DFT results

| formula | space group | case | experimental value | method | remark | result |
|---|---|---|---|---|---|---|
| Cs-Mg-Bi compound CsMg₄Bi₃ | P4/mmm | - | - | DFT (PBEsol) | - | average electron effective mass 0.33 m0 |
| 10H-SiC | P3m1 | +0.5% biaxial strain in the (10-10) plane | unstrained SiC (α, P63mc): refractive index = 2.55 | HSE06+BSE | - | refractive index at 589 nm including excitonic effects 2.648 |
| TaV2Ge6 | C222 | - | - | DFT (PBEsol) | - | lowest zone-centre optic mode frequency (negative when imaginary) 95.42 1/cm; λe-ph 0.614; electronic mean free path ℓ at room temperature 3.457 nm |
| ordered Ge₀.₅Si₀.₅O₂ | I-4 | - | - | DFT (PBEsol) | - | lowest zone-centre optic mode frequency (negative when imaginary) 146.1 1/cm; lattice thermal conductivity (κxx + κyy + κzz)/3 at room temperature 12.55 W/mK; in-plane (⊥ c) lattice thermal conductivity at room temperature 14.12 W/mK; c-axis κ_lat at room temperature 9.418 W/mK; direction-averaged lattice contribution to the thermal conductivity at room temperature with every element isotopically pure 12.67 W/mK |
| Ta-Nb-V compound TaNb₃V | Cm | - | - | PET-MAD-S 1.6 (machine-learned potential) | - | aggregate shear-wave velocity VS 1.550 km/s; Debye temperature from elastic constants 202.2 K |
| Pb2SSe | P-4m2 | - | - | DFT (r2SCAN) | doubtful | average electron effective mass 0.49 m0 |
| MnHfF₆ (manganese hafnium fluoride) | P-1 | - | - | PBEsol+DMFT | - | largest long-lived d-shell local moment in the paramagnetic state 4.913 μB; maximum equal-time d-shell moment 4.921 μB |
| Ba₂NiGe (barium nickel germanide) | R3m | on the lattice of Ba2PdGe | - | DFT (PBEsol) | doubtful | phonon resistivity ρph perpendicular to c at room temperature 62.80 uOhm cm; e-ph resistivity at room temperature (I ∥ c) 357.6 uOhm cm; λe-ph 0.220; electronic mean free path ℓ at room temperature 6.692 nm |